Computed values

formula; system; functional; normal kinetic energy of the S atom at 10.34 fs [eV]; normal kinetic energy of the S atom at 21.75 fs [eV]; normal kinetic energy of the S atom at 43.32 fs [eV]; normal kinetic energy of the S atom at 77.3 fs [eV]; normal kinetic energy of the S atom at 124.01 fs [eV]; normal kinetic energy of the S atom at 174.97 fs [eV]
monolayer of WS2; recoil ejection of S from the surface, kick 25° from the outward normal at a random open azimuth to the S atom, which has 3 S-W bonds to the surface and is outermost, 1.39 nm² cell at 0 K, one trajectory after a recoil of 6.614 eV; r2SCAN molecular dynamics; 3.85; 1.91; 0.45; 0.25; 0.18; 0.13